formula, space group, case, method, remark, result
diamond-cubic germanium, -, "N_Ge–H_i, at the measured lattice, charge 0, atom: N with 1 H at 1.06 Å and 3 Ge at 2.08 Å, part of the defect", PBEsol ΔSCF on r²SCAN geometries, "such values missed their lab check; one k-point can split like atoms by about 0.3 eV; less sure, as charge may have moved towards the hole", N 1s core-level binding energy shift relative to substitutional N on the Ge site in charge state -1 1.12 eV
pristine CoSi2(111) terminated by a complete Si–Co–Si triple layer, -, "N atom (bonded to 2 C and Si, and to Si of the surface; one of 2 alike) of intact adsorbed SiH(NMe2)3, coverage = 0.91/nm2", r²SCAN ΔSCF on r²SCAN+rVV10 geometries, "not checked against measurements; at best metastable, as a reacted form is lower; the hole is probably overscreened in this small cell", "N 1s binding energy shift with respect to N bound to 2 C and one Si in gaseous tris(dimethylamino)silane after addition of the adsorbate-free substrate's work function 1.70 eV; final-state (screening) part of the N 1s shift (relative to N bonded to 2 C and Si in gaseous SiH(NMe2)3, after adding the adsorbate-free surface's work function) -2.52 eV"
α-cristobalite SiO2(101) with 4.9 Q³ silanols/nm², -, "N atom (in C7H13N2Zr; bonded to 2 C and Zr) of the adsorbed product of the step O-Zr(C5H5)(NMe2)2* + NH3 → O-Zr(C5H5)(NH2)(NMe2)* + HNMe2 (earlier: ZrCp(NMe2)3 binds at O-H and loses NMe2 as HNMe2), coverage = 0.61/nm2", HSE06 ΔSCF on r²SCAN+rVV10 geometries, not checked against measurements; the product may have lower forms, N 1s binding energy shift with respect to N bound to 2 C and one Zr in gas-phase CpZr(NMe2)3 0.54 eV
clean NiAl(110), -, "N atom (in C6H18N3Si; bonded to 2 C and Si, and to Al of the surface; one of 2 alike) of reacted SiH(NMe2)3 (split into C6H18N3Si (on Al and Ni) and H (on Ni)), coverage = 1.08/nm2", PBEsol ΔSCF on r²SCAN+rVV10 geometries, not checked against measurements; other products may be lower; the hole is probably overscreened in this small cell, N 1s binding energy shift with respect to N bound to 2 C and one Si in gaseous tris(dimethylamino)silane after addition of the adsorbate-free substrate's work function 0.33 eV
bare amorphous InGaZnO4, -, "N atom (bonded to 2 C and Si, and to Zn of the surface) of intact adsorbed SiMe3(NMe2), coverage 0.86 per nm²", r²SCAN ΔSCF on r²SCAN+rVV10 geometries, "not checked against measurements; one small patch, and a learned potential made the glass", ΔBE(N 1s) vs. N bonded to 2 C and 1 Si in Me3SiNMe2(g) 1.60 eV; initial-state shift ΔE_init(N 1s) relative to N bonded to 2 C and Si in a free Me3SiNMe2 molecule 3.05 eV; final-state contribution to the N 1s core-level shift relative to N bonded to 2 C and Si in gas-phase SiMe3(NMe2) -1.45 eV
Ru(0001)-(2×2) with 0.25 ML of O in hcp sites, -, "N atom (bonded to 2 C and Hf, and to Ru of the surface) of intact adsorbed HfCp(NMe2)3, coverage = 0.99/nm2", PBEsol ΔSCF on r²SCAN+rVV10 geometries, not checked against measurements, "chemical shift ΔE_b of the N 1s core level, vacuum-referenced by adding the adsorbate-free surface's work function, relative to N bound to 2 C and Hf in an isolated HfCp(NMe2)3 molecule 0.39 eV"
"TiN(111), with a full layer of O in the places of the next N, and H on one O in three", -, "N atom (in C6H19N2Si, which has no bond to the surface; bonded to H, 2 C and Si; donating an H bond to O) of reacted SiMe2(NMe2)2 (turned into C6H19N2Si (with H from the slab, with no bond to the surface)), coverage 1.08 per nm²", r²SCAN ΔSCF on r²SCAN+rVV10 geometries, "not checked against measurements; an idealized termination; other products may be lower; the hole is probably overscreened in this small cell; a charge-transfer final state, so the main line may lie higher", "vacuum-referenced N 1s binding-energy shift (work function of the adsorbate-free surface added) vs. gas-phase SiMe2(NMe2)2 (N bonded to 2 C and Si) 1.93 eV; final-state (screening) part of the N 1s shift (relative to N bonded to 2 C and Si in gaseous SiMe2(NMe2)2, after adding the adsorbate-free surface's work function) -1.38 eV"
Ir(111)-(2×2) with 0.25 ML of O in fcc sites, -, "N atom (in N2; bonded to N, and to Ir of the surface) of reacted N2O (split into N2 (on Ir) and O (on Ir)), coverage = 0.98/nm2", PBEsol ΔSCF on r²SCAN+rVV10 geometries, not checked against measurements; other products may be lower, "change in N 1s binding energy from that of N bonded to N in N2O vapour, after adding the surface's pre-adsorption work function -2.17 eV"
"AlN(0001), with NH2 on three in four of the top Al atoms and NH3 on the rest", -, surface N atom (bonded to 4 Al; 2.5 Å below the surface's top heavy atom; one of 12 alike), HSE06 ΔSCF on r²SCAN+rVV10 geometries, "its lab check passed, but had no case like this; the slab has an unscreened polarization field; the slab's own field lowers the top's lines by roughly 0.55 eV against the substrate's", nitrogen 1s core-electron binding energy shift (ΔCEBE) from the same level in the substrate -0.21 eV
clean RuAl(110), -, "N atom (bonded to N and O) of intact adsorbed N2O, coverage = 1.00/nm2", r²SCAN ΔSCF on r²SCAN+rVV10 geometries, "not checked against measurements; at best metastable, as a reacted form is lower", "core-level N 1s binding-energy shift (relative to N bonded to N and O in gaseous N2O, after adding the adsorbate-free surface's work function) -8.65 eV; initial-state part of the N 1s shift (relative to N bonded to N and O in gaseous N2O, after adding the adsorbate-free surface's work function) -3.33 eV; final-state (screening) part of the N 1s shift (relative to N bonded to N and O in gaseous N2O, after adding the adsorbate-free surface's work function) -5.32 eV"
hexagonal gallium nitride, -, "Si_Ga–Va_Ga, charge -2, atom: N with 1 Si at 1.69 Å and 2 Ga at 1.89 to 1.90 Å, 1.7 Å from the defect", r²SCAN ΔSCF, such values missed their lab check, "N 1s core-electron binding energy shift (ΔCEBE) relative to the pristine lattice -1.50 eV; N 1s BE shift due to initial-state effects, relative to the perfect lattice -1.79 eV; core-hole screening component of the nitrogen 1s XPS chemical shift vs. the defect-free crystal 0.29 eV"
Si3N4/GaN structure with polar interfaces, -, N atom (bonded to 2 Si at 1.74 to 1.78 Å and 1 Ga at 1.83 Å; 3.0 Å from the defect's centre; 1.1 Å into the amorphous Si3N4 from the interface at the Ga face (0001) of GaN) at an N vacancy (charge +3; 1.4 Å into the GaN from the interface at the Ga face (0001) of GaN) in a stack, r²SCAN ΔSCF on HSE06 geometries, atoms' shifts narrowly missed their lab check; one small model of the interface, N 1s core-level shift (CLS) referenced to the same atom in the defect-free cell 1.49 eV
"p(2×1)-O/Mo(110) (0.5 ML, threefold hollow)", -, "N atom (bonded to 3 Si) of intact adsorbed trisilylamine, coverage = 0.89/nm2", RPBE ΔSCF on r²SCAN+rVV10 geometries, "not checked against measurements; at best metastable, as a reacted form is lower", N 1s BE shift from N with 3 bonded Si neighbors in SiH3(NSi2H6) vapor (WF of the adsorbate-free surface added) -0.79 eV
epitaxial Al0.5Ga0.5N constrained to the in-plane lattice of its GaN(0001) substrate, -, N atom (bonded to 4 Ga at 1.94 to 1.96 Å; 6.1 Å into the GaN from the interface at the N face (000-1) of GaN) in a stack, r²SCAN ΔSCF on HSE06 geometries, atoms' shifts narrowly missed their lab check; one small model of the interface; the alloy is an ordered stand-in, N 1s core-level shift with respect to the mean binding energy in the GaN interior 0.00 eV
pseudomorphic Al0.25Ga0.75N on GaN(0001), -, N atom (bonded to 1 Al at 1.86 Å and 3 Ga at 1.96 to 1.99 Å; 2.4 Å from the defect's centre; 4.1 Å into the Al0.25Ga0.75N from the interface at the N face (000-1) of GaN) at interstitial H (charge -1; 5.4 Å into the Al0.25Ga0.75N from the interface at the N face (000-1) of GaN) in a stack, HSE06 ΔSCF, atoms' shifts narrowly missed their lab check; one small model of the interface; the alloy is an ordered stand-in; includes this model's interface dipole, shift in the nitrogen 1s core-electron binding energy from its mean inside the pristine GaN -0.70 eV
bare MgO(100), -, "N atom (bonded to 2 C and Si) of intact adsorbed SiH3(NiPr2), coverage 0.71 per nm²", r²SCAN ΔSCF on r²SCAN+rVV10 geometries, not checked against measurements, "N 1s photoelectron binding-energy shift ΔE_b, taking N bonded to 2 C and Si in gaseous SiH3(NiPr2) as zero -1.32 eV; initial-state part of the N 1s shift (relative to N bonded to 2 C and Si in gaseous SiH3(NiPr2)) -0.15 eV; final-state (screening) part of the N 1s shift (relative to N bonded to 2 C and Si in gaseous SiH3(NiPr2)) -1.17 eV"
Si3N4/Al0.25Ga0.75N structure with polar interfaces, -, N atom (bonded to 4 Ga at 1.94 to 1.96 Å; 1.3 Å into the Al0.25Ga0.75N from the interface at the metal face (0001) of Al0.25Ga0.75N) in a stack, HSE06 ΔSCF, atoms' shifts narrowly missed their lab check; one small model of the interface, N 1s core-level shift with respect to the mean binding energy in the Al0.25Ga0.75N interior 0.14 eV
"hydroxylated monoclinic HfO2(-111) surface (2.3 terminal OH/nm², 2.3 bridging OH/nm²)", -, "N atom (in C6H18HfN3; bonded to 2 C and Hf) of the adsorbed product of the step O-H* + HfCp(NMe2)3 → O-Hf(NMe2)3* + CpH, coverage = 0.76/nm2", PBEsol ΔSCF on r²SCAN+rVV10 geometries, not checked against measurements; the product may have lower forms, N 1s core-level shift relative to N bonded to 2 C and one Hf in gas-phase CpHf(NMe2)3 -0.32 eV
Cl–Si(100)(2×1) with one Si–Cl bond per dimer atom, -, "N atom (in C2H6N; bonded to 2 C, and to Si of the surface; N-C 1.46 Å, N-surface Si 1.71 Å) of reacted Sn(NMe2)4 (split into C4H12Cl2N2Sn (with Cl2 from the slab, with no bond to the surface) and 2 × C2H6N (on Si)), coverage = 0.85/nm2", HSE06 ΔSCF on r²SCAN+rVV10 geometries, not checked against measurements; other products may be lower, N 1s BE shift vs. N bonded to 2 C and Sn in Sn(NMe2)4(g) -0.07 eV
distorted cubic TaN(100) without adsorbates, -, "N atom (bonded to N and O, and to Ta of the surface) of intact adsorbed N2O, coverage = 0.65/nm2", PBEsol ΔSCF on r²SCAN+rVV10 geometries, "not checked against measurements; the thin slab distorts; the surface is metastable, as it has a lower form; the slab is probably too thin, so it may be 0.4 eV off; at best metastable, as a reacted form is lower", "core-level N 1s binding-energy shift (relative to N bonded to N and O in gaseous N2O, after adding the adsorbate-free surface's work function) -9.26 eV"
zinc blende boron nitride, -, "Si_B–Va_N, charge +2, atom: N with 3 B at 1.56 to 1.59 Å and 1 Si at 1.74 Å, 1.7 Å from the defect", HSE06 ΔSCF on r²SCAN geometries, such values missed their lab check, N 1s core-electron binding energy shift (ΔCEBE) relative to the pristine lattice 1.26 eV
amorphous Si3N4 surface with 4.3 NH2 and 4.3 NH groups per nm², -, "N atom (bonded to 2 C and Mo; 1.8 Å above the adsorbate-free surface's top heavy atom) of intact adsorbed Mo(NMe2)4, coverage = 0.86/nm2", PBEsol ΔSCF on r²SCAN+rVV10 geometries, "not checked against measurements; one small patch, and a learned potential made the glass; the surface is metastable, as it has a lower form; partly dissociated, with a bond stretched by over 18%; a bond of the surface opens", core-level N 1s binding-energy shift (relative to N bonded to 2 C and Mo in gaseous Mo(NMe2)4) -0.51 eV
bare C54-phase TiSi2(001), -, "N atom (bonded to O, and to 2 Si and Ti of the surface) of intact adsorbed NO, coverage = 0.64/nm2", RPBE ΔSCF on r²SCAN+rVV10 geometries, "not checked against measurements; the thin slab distorts; the surface is metastable, as it has a lower form; at best metastable, as a reacted form is lower", N 1s BE shift from N with 3 bonded H neighbors in NH3 vapor (WF of the adsorbate-free surface added) -3.19 eV
monoclinic zirconium dioxide, -, "C_O–N_O, charge +1, on the O site with 3 Zr at 2.05 to 2.16 Å, atom: N with 1 C at 1.28 Å and 3 Zr at 2.15 to 2.68 Å, part of the defect", HSE06 ΔSCF on r²SCAN geometries, such values missed their lab check, N 1s core-level binding energy shift relative to substitutional N on the O site in charge state -1 2.48 eV
amorphous HfO2 between TiN(001) electrodes with 5.2 more O per nm², -, N atom (bonded to 1 Si at 1.74 Å and 3 Ti at 2.03 to 2.11 Å; bonded to the added Si; in the electrode's outer plane) at Si on Ti's site (0.9 Å outside the electrode's outer plane) in a stack, LAK ΔSCF on r²SCAN geometries, "atoms' shifts narrowly missed their lab check; one small model of the interface; the stack has a lower, rebuilt form; includes a wider rearrangement of the stack; atoms move off their sites", N 1s core-level shift (CLS) referenced to the same atom in the defect-free cell -0.10 eV
bare Cu(111), -, "N atom (bonded to 2 H, and to 2 Cu of the surface) of intact adsorbed NH2, coverage 1.14 per nm²", r²SCAN ΔSCF on r²SCAN+rVV10 geometries, not checked against measurements, "N 1s BE shift from N with 3 bonded H neighbors in NH3 vapor (WF of the adsorbate-free surface added) -3.15 eV; N 1s binding-energy shift excluding final-state relaxation, with the pre-adsorption surface work function added (reference: N bonded to 3 H in gas-phase NH3) 1.37 eV; relaxation contribution to the N 1s chemical shift relative to N bonded to 3 H in the free NH3 molecule, after addition of the adsorbate-free substrate's work function -4.52 eV"
Si4O5N2 on Si(001), -, N atom (bonded to 3 Si at 1.70 to 1.72 Å; 4.7 Å from the defect's centre; 3.7 Å into the amorphous Si4O5N2 from the interface) at interstitial H (charge -1; 4.2 Å into the amorphous Si4O5N2 from the interface) in a stack, HSE06 ΔSCF, atoms' shifts narrowly missed their lab check; one small model of the interface, N 1s core-level shift (CLS) referenced to the same atom in the defect-free cell -0.35 eV
clean (0001) face of Al2O3 in the alpha phase, -, "N atom (in C3H8N; bonded to 2 C, and to Al of the surface) of the adsorbed product of the step Hf(NEtMe)4 → Hf(NEtMe)3* + NEtMe*, coverage = 0.73/nm2", PBEsol ΔSCF on r²SCAN+rVV10 geometries, not checked against measurements; the product may have lower forms, binding-energy offset of the N 1s photoemission line from that of N bonded to one Hf and 2 C in Hf(NMeEt)4 gas -1.32 eV
"NiSi(010) (clean surface, Pnma indexing, b = shortest axis)", -, "N atom (bonded to 2 C and Si) of intact adsorbed SiH2(NMe2)2, coverage = 0.89/nm2", r²SCAN ΔSCF on r²SCAN+rVV10 geometries, "not checked against measurements; the thin slab distorts; the surface is metastable, as it has a lower form; the hole is probably overscreened in this small cell", "core-level N 1s binding-energy shift (relative to N bonded to 2 C and Si in gaseous SiH2(NMe2)2, after adding the adsorbate-free surface's work function) -0.11 eV; final-state (screening) part of the N 1s shift (relative to N bonded to 2 C and Si in gaseous SiH2(NMe2)2, after adding the adsorbate-free surface's work function) -1.89 eV"
Si3N4/Si(001) interface, -, N atom (bonded to 3 Si at 1.76 to 1.80 Å; 0.4 Å into the Si from the interface) in a stack, HSE06 ΔSCF, atoms' shifts narrowly missed their lab check; one small model of the interface; includes this model's interface dipole, core-level shift (CLS) of N 1s from its mean binding energy at interior sites of the amorphous Si3N4 -0.29 eV
disilicon dinitride oxide, Cmc21, "Bi_Si center, charge +1, atom: N with 2 Si at 1.73 Å and 1 Bi at 2.03 Å, 2.0 Å from the defect", PBEsol ΔSCF on r²SCAN geometries, "such values missed their lab check; less sure, as charge may have moved towards the hole", N 1s core-electron binding energy shift (ΔCEBE) relative to the pristine lattice 0.77 eV